First-principles data

We ran PBE on CoPtCu [P3m1, #156] and found that its DOS within ~0.2 eV of EF is 0.915 states/eV per atom, its DOS spin polarization near EF is -62.27 % and its maximum spin magnetic moment on a single atom is 1.771 Bohr magnetons. We ran PBEsol on TaSbO₅ [I4mm, #107] and found that its a-axis lattice constant is 5.283 Å, its lattice constant c is 9.235 Å, its ρ is 4.930 g/cm³, its mean nearest-neighbour (NN) spacing is 1.894 Å, its shortest center-to-vertex distance in the O coordination polyhedron is 1.856 Å and its longest O–X distance (X = first-shell neighbor) is 1.922 Å. When MnFeCo₃Ni₃ [P4mm, #99] (+4.5% strain along the [001] axis, no transverse cell relaxation) is calculated with PBEsol, the DOS within ~0.2 eV of EF is 1.210 states/eV per atom, the maximum spin magnetic moment on a single atom is 2.802 Bohr magnetons and the uniaxial stress (+ tensile, − compressive) is 9.885 GPa. When SrCu₂S₂ [I4/mmm, #139] (using the BaCu₂S₂ cell parameters) is calculated with PET-OMat-S (machine-learned potential), the elastic stiffness coefficient c44 is 7.10 GPa and the Hill-averaged Poisson ratio is 0.355. We ran SCAN on Si2N2O [Cmc21] (+3.6% biaxial strain in the (010) plane, other dimensions held) and found that its calculated energy band gap is 4.80 eV. When a sheet of BiSbTe3 is calculated with HSE06@PBE (remark: doubtful), the conduction band minimum below the vacuum level is 4.09 eV. When GeS [Fm3̄m, #225] is calculated with r2SCAN+rVV10, the Debye temperature ΘD from the average sound velocity is 428.0 K. We ran PBE on IrPtGe2 [Pmc21] and found that its formation enthalpy is -0.43 eV atom⁻¹. When Lu₃Mn₃Ga₂Si [P6̄, #174] (-2% biaxial strain parallel to (0001)) is calculated with PET-OMat-S (machine-learned potential), the E_strained − E_unstrained is 4.249 meV/atom and the half-trace of the in-plane stress tensor (compression negative) is -1.859 GPa. When K₂LiVS₄ [Fddd, #70] (-1% biaxial strain parallel to (001)) is calculated with PET-MAD-S 1.6 (machine-learned potential), the E_strained − E_unstrained is 0.640 meV/atom and the half-trace of the in-plane stress tensor (compression negative) is -0.407 GPa. When Al6P2As3Sb [Cm] (-0.8% uniaxial strain along [001]) is calculated with PET-MAD-S 1.6 (machine-learned potential), the E_strained − E_unstrained is 0.625 meV/atom and the uniaxial stress (+ tensile, − compressive) is -1.092 GPa. We ran r2SCAN on HfZr2TiN4 [C2/m] (+1% uniaxial strain along [001]) and found that its calculated energy band gap is 0.00 eV.